Calculated properties

1. ordered Mg0.75Cd0.25O (Cmmm, no. 65), Hg_Cd defect, 1-in-4 replacement: GGA-PBEsol substitution energy 2.1 eV